InGaGeF6 [No. 156] by r2SCAN+rVV10 shifted to the HSE06 gap → direct-transition absorption onset at α = 1 × 10⁴ cm⁻¹ 4.31 eV, computed optical absorption onset relative to Eg 0.06 eV, direct-transition absorption onset at α = 10 × 10⁴ cm⁻¹ 4.46 eV, 589 nm absorption coefficient due to k-conserving transitions 0.00 per μm, ideal PCE at 0.5 μm absorber thickness (direct transitions only) 0.0 %
C12H18N8O6 [No. 2] by r2SCAN+rVV10 shifted to the HSE06 gap → direct-transition absorption onset at α = 1 × 10⁴ cm⁻¹ 3.99 eV, computed optical absorption onset relative to Eg 0.01 eV, direct-transition absorption onset at α = 10 × 10⁴ cm⁻¹ 4.04 eV, 589 nm absorption coefficient due to k-conserving transitions 0.00 per μm, ideal PCE at 0.5 μm absorber thickness (direct transitions only) 0.0 %